Calculated properties

When the reaction Ga(CH3)3(g) → Ga(CH3)2* + CH3* (dissociative adsorption; Ga(CH3)2 goes to the Ge rest atom and CH3 to the Ge adatom) at an adatom and the nearest rest atom (bare Ge and bare Ge) on unpassivated Ge(111)-2×2 surface with germanium adatoms (1.66 nm² simulation cell) is calculated with r²SCAN+rVV10, the ΔZPE‡ (transition state minus adsorbed state) is -0.02 eV, the zero-point energy correction to the transition-state energy relative to the separated reactants is -0.01 eV, the zero-point vibrational energy (ZPVE) correction to the adsorption energy of the reactant before it reacts is 0.01 eV and the ΔE_ZPE of the product state, referenced to the separated reactants is 0.04 eV.